Q: What does r²SCAN give for S8 Sn2 Ti1 Zr1 in C2/m?
A: The conduction-band effective mass is 0.27 m_e.

Q: What does EAM (force field) give for Ag1 Co7 in Fmm2?
A: The bulk elastic modulus is 170 GPa.